Computed values

- clean amorphous HfO2 surface, etch step Br2(g) → Br (on 1 Hf) + Br (on 2 Hf and 1 O) (Br2 breaking its Br-Br bond), 1.19 nm² supercell: r²SCAN+rVV10 (remark: one patch of a glass that a learned potential made) Bader charge on the reacting Hf atom in the transition state 2.66 e, Bader charge on the reacting O atom in the transition state -1.00 e
- amorphous SiO2 with 4.1 OH per nm², reaction O-H* + O-Hf(MeCp)2(OMe)* → (O)2Hf(MeCp)2* + MeOH (later ligand exchange; following O-H* + Hf(MeCp)2Me(OMe) → O-Hf(MeCp)2(OMe)* + CH4; the grafted Hf is bonded to one O of the surface), 1.45 nm² cell: r²SCAN+rVV10 (remark: one patch of a glass that a learned potential made) Bader charge on the reacting Hf atom in the transition state 2.42 e
- clean (110) facet of W, reaction HfCp2Cl2 → Hf(C5H5)2Cl* + Cl* (HfCp2Cl2 = dichlorobis(cyclopentadienyl)hafnium) at a full inhibitor layer of aniline (bound by aniline → C6H6N* + ½ H2; 2.0 per nm²), less one molecule per cell,, surface cell area 1.48 nm²: r²SCAN+rVV10 Bader charge on the reacting Hf atom in the transition state 1.86 e, Bader charge on the reacting Cl atom in the transition state -0.69 e
- clean (110) facet of Mo, reaction Hf(MeCp)2Me(OMe) → Hf(MeCp)2(OMe)* + Me* (Hf(MeCp)2Me(OMe) = methoxo(methyl)bis(methylcyclopentadienyl)hafnium), surface cell area 1.12 nm²: r²SCAN+rVV10 Bader charge on the reacting Hf atom in the transition state 2.07 e, Bader charge on the reacting C atom in the transition state -0.64 e
- bare Ru(0001), reaction HfCl4 → HfCl3* + Cl* at a full inhibitor layer of bis(dimethylamino)dimethylsilane (bound by SiMe2(NMe2)2 → SiC6H17N2* + ½ H2; 1.9 per nm²), 1.57 nm² cell: r²SCAN+rVV10 (remark: an unconfirmed saddle; the inhibitors move aside, over an unknown barrier) Bader charge on the reacting Hf atom in the transition state 1.99 e, Bader charge on the reacting Cl atom in the transition state -0.54 e
- clean NiSi(010) (Pnma setting, b the shortest axis), reaction HfCl4 → HfCl3* + Cl* at a full inhibitor layer of aniline (bound by aniline → C6H6N* + H*; 2.7 per nm²), less one molecule per cell,, surface cell area 1.13 nm²: r²SCAN+rVV10 (remark: other bonds change too; the slab has a lower form) Bader charge on the reacting Hf atom in the transition state 2.15 e, Bader charge on the reacting Cl atom in the transition state -0.79 e